## rutile TiO₂, Re_{Ti}, total magnetic moment 3 μB for q = 0 and 4 μB for q = -1
DD-r2SCAN results
remark: the spin is unsure; depends on the cell's size; the host also self-traps holes; from an extrapolated curve; such barriers missed their lab check, and real ones can be far lower
classical capture barrier from the configuration-coordinate curves (hole capture at charge -1): 1.71 eV
Marcus capture barrier (hole capture at charge -1): 1.87 eV

## CH₃OH* dissociation to CH₃O* + H* on CH₂CHCH₂/Ru(0001) with 2.9 CH₂CHCH₂ species/nm², in-plane cell area 1.02 nm²
RPBE//rev-vdW-DF2 results
remark: not checked against measurements
reaction energy (each species adsorbed separately): -0.11 eV

## Ag in place of one Mo atom 3.0 Å below the Mo(100) surface
BEEF-vdW on rescaled rev-vdW-DF2 geometries results
remark: the same calculation in rev-vdW-DF2 missed its lab check on pure metals
substitution energy (Ag taken from solid Ag, Mo returned to solid Mo): 2.03 eV
segregation energy (from the like site 4.6 Å deep, negative if this site is favored): -0.14 eV

## Mg_4 supported on non-terminated Ge(100) with a p(2×2) buckled-dimer structure, lowest-energy structure found, unreacted with the surface
rev-vdW-DF2 results
remark: the same calculation in r2SCAN+rVV10 missed its lab check; may include a change of the surface itself; an atom lies within the surface; the flat form isn't level
energy to detach one atom as an isolated adatom: 0.11 eV

## ZrN (Fm3̄m), Ge in solid solution, rich limits from the elemental reference phases or the onset of spontaneous vacancy formation, neglecting secondary compound phases
PBEsol on r2SCAN geometries results
remark: the same calculation in r2SCAN missed its lab check
equilibrium activation energy of diffusion by N vacancies, from its most stable site (Zr-rich): 3.32 eV
equilibrium activation energy of diffusion by N vacancies, from its most stable site (N-rich): 9.99 eV

## aqueous cleavage of the Ge-Ge bond of GeH(GeH₃)(OH)-GeH₃ (a cluster model of germanium) by acid hydrolysis with H₃O⁺, adduct-free direct pathway, 1 M etchant, 3 added explicit waters
PBE0-D3(BJ)/SMD//B3LYP-D4 results
remark: this method missed its lab check; the change with temperature is unreliable; probably too high, as the hydronium must stay beside the bond; ωB97M-V's barriers for Ge and SiGe are far above those from measured etch rates
log10 of the Eyring rate per bond in s⁻¹ (80 °C, 1 mol/L of etchant): -13.6
log10 of the Eyring rate per bond in s⁻¹ (160 °C, 1 mol/L of etchant): -10.5

## periclase (MgO), Pt_{Mg}, total magnetic moment 1 μB for q = +1 and 2 μB for q = 0
DD-r2SCAN results
remark: the carrier changes its orbital on the way; from an extrapolated curve; such barriers missed their lab check, and real ones can be far lower
classical capture barrier from the configuration-coordinate curves (hole capture at charge 0): 0.83 eV

## cleavage of the Si–O bond in the cluster model Si(NH₂)₂(OH)–OSiH₃ of silicon oxynitride by OH⁻ and N(CH₃)₄⁺ in water, associative reaction path, 1 M etchant as a preformed complex, 3 added explicit waters
ωB97M-V/SMD//B3LYP-D4 results
remark: this method missed its lab check; the change with temperature is unreliable
Gibbs energy barrier at 80 °C (largest rise from the reactants or any minimum reached first): 56.0 kJ/mol
log10 of the Eyring rate per bond in s⁻¹ (80 °C, 1 mol/L of preassociated etchant): 4.6

## amorphous In-Ga-Zn-O (In:Ga:Zn = 5:1:3), O atom (bonded to 3 In at 2.06 to 2.13 Å), no defects, quench #6
LAK on r2SCAN geometries results
remark: such values missed their lab check; a learned potential made the glass
quadrupole coupling C_Q of ¹⁷O: 4.56 MHz

## Si–H bond oxidation in SiH(OH)₂-H by aqueous H₂O₂, 3 further explicit waters, etchant at 1 mol/L, a second alternative to the lowest path found, multistep oxidation
DLPNO-CCSD(T)/CBS//B3LYP-D4 plus ωB97M-V/SMD solvation results
remark: this method missed its lab check
Gibbs energy barrier at 25 °C (largest rise from the reactants or any minimum reached first): 125.6 kJ/mol

## 3C-SiC (F4̄3m), Be_{Si}, 3C polytype, charge -1, spin 1/2, about C3v symmetry, nucleus: C with 4 Si at 1.88 to 1.90 Å, 2.95 Å from the atom with the most spin, mean of 3 alike
r2SCAN on HSE06 geometries results
remark: in a test radical the isotropic part was over 25% off the all-electron value
isotropic ¹³C hyperfine coupling a: 16.7 MHz
axial ¹³C hyperfine coupling b (A∥ = a + 2b): 5.14 MHz

## BPSG dielectric containing three boron and two phosphorus atoms per 14 silicon atoms (represented by Si₂₈B₆P₄O₇₅), reaction B-O + CH3OH → B-OCH3 + H-O of one molecule with one B-O bond, at one 1.35 Å bond picked for a low product, with the attacked B bonded to 3 O, and the leaving O to 1 B and 1 Si at an angle of 155° to the bond, with the molecule beside it, before it reacts
r2SCAN+rVV10 results
remark: the glass is a bond-switching model
Bader charge of the attacked B: 2.46 e
Bader charge of the leaving O: -1.63 e
Bader charge of the molecule's O: -1.32 e
Bader charge of the transferred H: 0.69 e

## gas-phase product complex of the ligand metathesis Ni(acac)2 + SiCl₄ → Ni(acac)Cl + SiCl₃OC(CH₃)(CHC(CH₃)(O)), triplet; acac: acetylacetonate
ωB97M-V//ωB97X-D3(BJ) results
remark: not checked against measurements; a ground state's spin is unsure
enthalpy at 298 K relative to the separated reactants: -40.0 kJ/mol

## H interstitial in 3:1:2 (In:Al:Zn) amorphous In-Al-Zn oxide, number of atoms: 154, sample index: 6
HSE06 (relaxed in HSE06) + transition-state theory with r2SCAN prefactors results
remark: a learned potential made the glass; the activation energy is too high, to judge by measurements on In-Ga-Zn oxides
activation energy of the defect's diffusivity (charge +1, 100 to 400 °C): 1.01 eV
log10 of the diffusivity's Arrhenius prefactor in cm²/s (charge +1, 100 to 400 °C): -1.9

## reaction of Ta(CH₃)₃Cl₂ with HBr to form Ta(CH₃)₃BrCl and HCl in the gas phase
ωB97M-V//ωB97X-D3(BJ) results
remark: this method missed its lab check on activation energies
activation enthalpy at 298 K (from separated reactants, singlet path): 49.7 kJ/mol

## beta-Ga₂O₃, Be_{Ga}, Ga tetrahedral site, q = +1, defect density 1e20 cm⁻³, without phonon–carrier scattering, orientation-averaged
PBEsol (partly with r2SCAN force constants) + T-matrix and Boltzmann transport results
remark: the same calculation in r2SCAN missed its lab check on dopants that give free carriers; the defect's scattering is probably a little low; probably a little high, from the phonon mesh
reduction of the lattice thermal conductivity at 300 K: 23 %
added thermal resistivity at 300 K: 18 m K/kW

## GaSb (F4̄3m), Ga-site Fe in the core of the 90° Ga-core Shockley partial, Burgers vector 1/6⟨112⟩, line along ⟨110⟩, glide plane (111), core structure: glide set, with the double-period reconstruction, one defect per 17.3 Å of line
r²SCAN results
distance from Fe to its nearest atom (in the bulk, charge -1): 2.61 Å
Löwdin charge of Fe (in the bulk, charge -1): 0.85 e
Hirshfeld moment of Fe (in the bulk, charge -1): 3.32 μB

## HfSiO4 (I41/amd), Mn on Hf's site, charge -2, spin 5/2, about D2d symmetry, nucleus: O with 1 Si at 1.60 Å, 1 Hf at 2.03 Å and 1 Mn at 2.42 Å, 2.42 Å from the atom with the most spin, mean of 4 alike
DD-PBE0 on HSE06 geometries results
isotropic ¹⁷O hyperfine coupling a: -4.60 MHz
axial ¹⁷O hyperfine coupling b (A∥ = a + 2b): -1.14 MHz
quadrupole coupling eQVzz/h of ¹⁷O: -3.53 MHz
net spin on the atom (in its Voronoi cell): 0.028 electrons

## wurtzite GaN (P6₃mc), Mn_{Ga}-F_{N} associate, lowest-energy configuration for each charge state
HSE06 results
remark: not checked against measurements
lowest principal value of the elastic dipole (positive if it expands the crystal) (charge +1, Fermi level at the valence band top): 8.7 eV
middle principal value of the elastic dipole (positive if it expands the crystal) (charge +1, Fermi level at the valence band top): 11.5 eV
highest principal value of the elastic dipole (positive if it expands the crystal) (charge +1, Fermi level at the valence band top): 12.2 eV

## SnO₂(110) (rutile, fluorinated, F coverage 9.3 nm⁻²), reaction Sn* + 4 F* + 4 HI(g) → Sn vacancy + SnI4(g) + 4 HF(g) at a top Sn atom (originally bonded to 5 O and 1 F), surface area of 1.29 nm² per cell
ωB97M-V//r2SCAN+rVV10 results
remark: r2SCAN+rVV10 missed its lab check on which materials etch; sensitive to the slab's thickness
overall reaction energy per atom removed: 3.39 eV

## Si(100)-(2×1), with one NH2 and one H on each dimer, and every NH2 on the same side of the row, etch step (*Si)2(*SiH)Si(NH2) + HF(g) + HF(g) → (*Si)(*SiH)SiF(NH2) + *SiH + HF(g) (HF breaking the Si-Si back bond, with a second HF as the proton's relay), 1.18 nm² cell
r2SCAN+rVV10 results
change in the cell's outward dipole (after the step, with any gaseous product gone, from the surface before the step): 0.04 e Å

## amorphous In-Ga-Zn-O (In:Ga:Zn = 2:1:3), 90 O atoms, no defects, quench #3
r2SCAN with semicore states results
remark: such values missed their lab check; a learned potential made the glass
mean size of the quadrupole coupling C_Q of ¹⁷O (over all): 3.13 MHz
mean size of the quadrupole coupling C_Q of ¹⁷O (over the 32 bonded to 3 metals): 4.44 MHz
mean size of the quadrupole coupling C_Q of ¹⁷O (over the 57 bonded to 4 metals): 2.42 MHz

## zinc-blende BN, Mg_{B}-C_{N} associate, 0 charge state, C_3v configuration
RPBE at r2SCAN's lattice results
mean distance from C to 3 B neighbours (for the defect's C): 1.545 Å

## zinc-blende InP (F4̄3m), V_{P}-S_{P} associate, charge +1, spin 1/2, about C1 symmetry, nucleus: P with 4 In at 2.54 to 2.56 Å, 2.56 Å from the atom with the most spin
DD-PBE0 on HSE06 geometries results
remark: this charge is never the stable one
net spin on the atom (in its Voronoi cell): 0.076 electrons